crystal	symmetry	case	theory	result
Th3P4-type Nd$_{3}$Se$_{4}$	-	-	r²SCAN+rVV10	mass density 7.03 g/cc; energy above the lowest-energy combination of other phases 28 meV/atom; density of states at the Fermi energy 0.70 per eV per atom
Tl2Ca2O5	Cmc21	-	r²SCAN	computed E$_{gap}$ 1.32 eV
yttrium molybdate (Y$_{2}$Mo$_{3}$O$_{12}$)	C2/c	-	r²SCAN	computed minimum direct band gap 3.62 eV
nickel sulphide (NiS)	F$\bar{4}$3m	-	r²SCAN	magnetic moment per atom 0.00 μB/atom
TiRaO$_{3}$	P4mm	-	r²SCAN, of the electrons alone, at long wavelengths	birefringence Δn 0.211; refractive index 2.276
Ta4CN3	P-3m1	-	GGA-PBEsol	mass density 15.16 g/cc; energy above the lowest-energy combination of other phases 43 meV/atom; density of states at the Fermi energy 0.30 per eV per atom
Ba$_{3}$P	P$\bar{3}$1m	-	r²SCAN+rVV10	shear modulus 4 GPa; tensile modulus 10 GPa
HgCu$_{2}$GeSeS$_{3}$	Cm	-	r²SCAN+rVV10	mass density 5.86 g/cc; energy above the lowest-energy combination of other phases 26 meV/atom; cohesive energy E$_{c}$ 3.47 eV atom⁻¹
MgSbB$_{2}$F$_{11}$	R3	-	r²SCAN+rVV10	computed E$_{gap}$ 5.95 eV
RhMg$_{2}$Ca	Pnma	-	r²SCAN	mean interband contribution to Im ε between 800 and 2500 nm 36.8; mean absorption cross section per unit volume of a small sphere in water at wavelengths from 700 to 1350 nm 5.8 μm² per μm³; mean absorption cross section per unit volume of a small sphere in water at wavelengths from 400 to 700 nm 25.3 μm² per μm³
HfThO$_{4}$	I4$_{1}$/a	-	r²SCAN	mass density 9.78 g/cc; cohesive energy E$_{c}$ 7.87 eV atom⁻¹
ScAlO3	R3c	-	r²SCAN	formation energy from the elements -3.53 eV atom⁻¹
ternary skutterudite Ge$_{3}$Ir$_{2}$Se$_{3}$(31$\bar{4}$2) surface	-	-	r²SCAN	γ$_{surf}$ 1.18 J/m²
Pt$_{2}$CdCuO$_{6}$	Cmmm	temperature: 300	Boltzmann equation in r²SCAN+rVV10	mean relative phonon linewidth at 300 K (dispersion-corrected r2SCAN) 0.6 %; relative coherence contribution to the lattice thermal conductivity at 300 K (BTE, r2SCAN) 0.47 %
SnAl$_{2}$GaIr$_{8}$Sc$_{4}$	P4/mmm	-	GGA-PBEsol	formation energy from the elements -0.84 eV atom⁻¹
Ga$_{2}$Zn$_{3}$Cu	P4/mmm	-	r²SCAN	mass density 7.59 g/cc; energy above the lowest-energy combination of other phases 105 meV/atom; cohesive energy E$_{c}$ 2.28 eV atom⁻¹; density of states at the Fermi energy 0.29 per eV per atom
Cr$_{2}$Be$_{15}$O$_{18}$	P$\bar{3}$1m	-	r²SCAN+U	mean atomic volume 7.3 Å³/atom
AlIn$_{3}$P$_{4}$	I$\bar{4}$2m	-	r²SCAN	magnetic moment per atom 0.00 μB/atom
Ni$_{4}$O$_{5}$	I4/m	-	r²SCAN	shear modulus 78 GPa; tensile modulus 200 GPa
Tc$_{2}$Sc$_{2}$C$_{3}$(001) surface	C2/m	-	r²SCAN	γ$_{surf}$ 1.93 J/m²
Zn2MnF6	C2/m	-	r²SCANh	formation energy from the elements -2.74 eV atom⁻¹
NdNi2Si2	No. 139	-	GGA-PBEsol	incompressibility 141 GPa
V$_{4}$IrCr$_{3}$Ca$_{8}$O$_{24}$	P$\bar{1}$	-	r²SCAN+U	energy above the lowest-energy combination of other phases 51 meV/atom
BiSc$_{2}$S	R$\bar{3}$m	-	the Boltzmann equation for a metal (on r²SCAN's electron-phonon coupling, with PBEsol's spin-orbit correction)	electron MFP at 300 K (r²SCAN, incl. SOC correction if any) 3.4 nm; resistivity due to phonon scattering at 300 K, calculated with the r2SCAN functional and any correction for spin-orbit interaction 59.10 μΩ·cm; r2SCAN resistivity of a square wire of width 8 nm at 300 K, including any spin-orbit correction 62.2 μΩ·cm; r2SCAN Drude scattering time τ of electrons at 300 K, including any SOC correction 7.3 fs; ratio of the resistivity along the least conductive direction to that along the most conductive 2.82; phonon contribution to the resistivity at T = 300 K along the best-conducting axis 46.40 μΩ·cm